Computed values

According to r2SCAN+rVV10 + transition-state theory with a kT/h prefactor, a Si•(O₂Si) dangling bond near the Si(111)/SiO<sub>2</sub> boundary (1.4 Å into the amorphous SiO2 from interface 1, total charge 0, reaction: Si• + HCl → Si-Cl + H) (remark: one path at one site in one model; the released atom ends up bonded, not free; more than one step, with one saddle converged; not checked against measurements) has a decadic logarithm of the ZPVE-corrected rate constant of the reverse reaction in s⁻¹ at 125 °C of -3.7 and a decadic logarithm of the ZPVE-corrected rate constant of the reverse reaction in s⁻¹ at 400 °C of 3.3.
According to harmonic transition-state theory on optB88-vdW//rev-vdW-DF2, the reaction Ti(CH3)Cl3* → Ti(CH3)Cl2* + Cl* on Al-terminated γ-TiAl(110) precovered with 17.5 Al per nm² (supercell area of 1.37 nm²) (remark: the same calculation in rev-vdW-DF2 missed its lab check on clean surfaces' barriers; DFT didn't follow the whole path; may be too fast, as any rise to the separated fragments isn't counted) has a 200 °C forward rate constant, log10(k/s⁻¹) of 11.4, a 300 °C forward rate constant, log10(k/s⁻¹) of 11.6, a 400 °C forward rate constant, log10(k/s⁻¹) of 11.7 and a log10 of the reactive uptake coefficient per gas-surface collision at T = 300 °C of -0.2.
According to PBEsol on rescaled r2SCAN geometries, one O atom captured by the Si monovacancy in NiSi<sub>2</sub> (Fm-3m, no. 225) (O with 1 Si and 2 Ni neighbors) (remark: not checked against measurements) has a binding energy E<sub>b</sub> between the vacancy and the O interstitial (zero-point vibrations omitted, positive if binding is favourable) of 0.39 eV and an E<sub>b</sub>(O–vacancy) for interstitial O (positive = bound, incl. r²SCAN ZPE) of 0.42 eV.
According to r2SCAN-D4/SMD//B3LYP-D4, splitting of Si(CH<sub>3</sub>)(OH)<sub>2</sub>–CH<sub>3</sub> (a cluster mimicking low-k organosilica) at the Si–C bond by F⁻ in water (extra explicit waters: 3, etchant: 1 M, mechanism: associative) (remark: this method missed its lab check) has a G<sub>rel</sub> of the reactant complex (RC) at 25 °C, with the infinitely separated reactants set to zero of 15.1 kJ/mol, a ΔG<sub>TS1</sub> relative to the sum of the isolated reactants (Si–F bond making, T = 25 °C) of 76.2 kJ/mol, a ΔG<sub>IM</sub> relative to the sum of the isolated reactants (adduct intermediate, T = 25 °C) of 60.7 kJ/mol, a Gibbs energy at 25 °C of the second transition state, where the Si–C bond is cleaved and hydrogen is transferred, referenced to infinitely separated reactants of 154.6 kJ/mol and a ΔG<sub>PC</sub> relative to isolated reactants (T = 25 °C) of -70.9 kJ/mol.
At the DFT (r2SCAN) level, Al<sub>2</sub>MgO<sub>4</sub> (Fd-3m, no. 227) (spinel structure, sheared along [-1-12] on (111), with the other stress components free to relax) shows a lowest Christoffel eigenvalue ρv² over all propagation directions at 17.5% shear strain of 14.7 GPa and a lowest Christoffel eigenvalue ρv² over all propagation directions at 21% shear strain of 4.6 GPa.
At the DFT-PBEsol level, the band of the scissor of CH2 bonded to C and N (mixed with the antisymmetric deformation of CH3 bonded to C; the higher in wavenumber of 2 such; one mode per cell) at the reacting site before the step O-H* + (O)2Hf(NEtMe)2* → (O)3Hf(NEtMe)* + HNEtMe (earlier: Hf(NEtMe)4 binds at O-H and loses NEtMe as HNEtMe, then the grafted group loses NEtMe as HNEtMe to another O-H) on amorphous SiO<sub>2</sub> with 4.1 OH/nm² (1.5 nm² surface cell) (remark: such values missed their lab check in r2SCAN+rVV10; one small patch, and a learned potential made the glass) shows a harmonic frequency of 1439 cm^-1.
At the HSE06 on r2SCAN geometries level, substitutional P on the N site at a mixed-type threading dislocation with b = a + c in AlN (P6<sub>3</sub>mc, no. 186) (b = 1/3⟨11-23⟩, line direction [0001], slip plane (1-100), lowest-energy core found, one defect every 10.0 Å along the line) (remark: the same calculation in r2SCAN missed its lab check in Si; may not be converged with the cell's size) shows a dislocation binding energy of the defect with charge 0, positive if attractive of 2.79 eV.
According to DFT-PBEsol, polar orthorhombic (Pca21) HfO2 with Al on 3.12% of the cation sites and P on 3.12% of the cation sites (stress-free, one quasi-random Hf30AlPO64 cell, single domain, axis 1 the long one and 3 along the polarization as counted from fluorite) (remark: not checked against measurements; a more distorted form of the stress-free polar phase is lower) has an elastic stiffness constant C<sub>44</sub> of 79 GPa, an elastic stiffness constant C<sub>55</sub> of 72 GPa and an elastic stiffness constant C<sub>66</sub> of 110 GPa.
According to ωB97M-V/C-PCM//B3LYP-D4, the water-phase oxidation of Si-Si in the silicon model cluster SiF<sub>3</sub>-SiH<sub>3</sub> by H<sub>2</sub>O<sub>2</sub> with the F⁻ anion (stepwise oxidation mechanism, with 3 additional explicit waters, etchant as a preformed complex at 1 M) (remark: this method missed its lab check) has a ΔG‡(25 °C, largest rise from reactants or any earlier minimum) of 67.8 kJ/mol and a log10 of the Eyring rate constant per bond (s⁻¹) at 25 °C and 1 M preassociated etchant of 0.9.
According to DFT (r2SCAN), F diffusion along the coincidence interface of Ru(0001) with Si-terminated 3C-SiC(111) (near-coincidence 4:3 cell, rotated through 30°, SiC layer under 1.4% and 1.4% in-plane strain) (remark: this method missed its lab check; an idealized interface) has a [2-1-10] diffusion activation energy, migration plus any defect formation of 1.91 eV and a [01-10] diffusion activation energy, migration plus any defect formation of 1.91 eV.
According to r2SCAN+rVV10, bare tetragonal SrTiO<sub>3</sub>(001), TiO<sub>2</sub>-ended, after 2.5 O per nm² were each replaced by 2 F (1.21 nm² supercell) has a surface-modification-induced change in vacuum level relative to the electrostatic potential at the slab center of 1.11 eV.
According to DFT (r2SCAN), O-site N in amorphous Ga-Zn mixed oxide ([Ga]:[Zn] = 5:1) (averaged across sites) (remark: a learned potential made the glass; not checked against measurements, and a related check on crystals missed; the sites that gave a value needn't be typical) has an energy change on filling the oxygen vacancy from ½N<sub>2</sub> (charge +2 before and -1 after, Fermi level at the conduction band edge, negative if favourable) of -1.46 eV.
According to r2SCAN+rVV10, CuYP<sub>2</sub>S<sub>6</sub> monolayer, CuInP<sub>2</sub>S<sub>6</sub> structure type (coherent reversal path at constant lattice, transition-state structure) (remark: not checked against measurements) has a shortest copper–sulfur distance for 6-coordinate copper of 2.35 Å, a distance from 6-coordinate Cu to its farthest S neighbor of 3.05 Å, a shortest yttrium–sulfur distance for 6-coordinate yttrium of 2.74 Å and a distance from 6-coordinate Y to its farthest S neighbor of 2.77 Å.
According to LAK on r2SCAN geometries, an O atom (of a hydroxyl; neighbours In at 2.23 Å (which has 6 O), In at 2.30 Å (6 O), In at 2.48 Å (6 O); H at 0.974 Å; 0.97 Å from the defect) at interstitial H (charge +1; as a hydroxyl; nearest metals In at 2.6 Å, Zn at 2.7 Å, In at 2.8 Å, In at 2.8 Å and Ga at 2.9 Å) in amorphous mixed oxide of indium, gallium and zinc in the atomic proportions 5:1:6 (remark: such values missed their lab check; a learned potential made the glass) has a nuclear quadrupole coupling constant C_Q of ¹⁷O of -5.98 MHz and an asymmetry parameter of the nuclear quadrupole interaction of 0.32.
At the level of a mean-field microkinetic model on rev-vdW-DF2 (worse than guessing on published processes), HfSi-on-HfSi(210) thermal ALD (Si-terminated surface, b < c < a) with HfF<sub>4</sub> in the first half-cycle and SiH<sub>3</sub>N(CH<sub>3</sub>)<sub>2</sub> in the second (doses: 10 Pa for 2 s then 100 Pa for 10 s, with 5 s purges) (remark: this model missed its lab check; saturation is unsure, as dense layers rebuild the surface; no growth of HfSi, with solid SiC favoured; that may be false, as this functional puts deposition too far uphill; growth may be false, as a reactant would probably just condense) shows a net Hf GPC at 100 °C of 0.00 atoms/nm² and a net Si GPC at 100 °C of 0.00 atoms/nm².
At the hybrid DFT (HSE06) level, B on C's site in 3C-SiC (F-43m) (net spin 2 μB at charge +1 and 1 μB at charge 0) (remark: such energies were too low in their lab check) shows a vertical emission energy for radiative capture of an electron by the defect in charge state +1 of 1.68 eV and a vertical optical transition energy for hole ionization at q = +1 of 0.55 eV.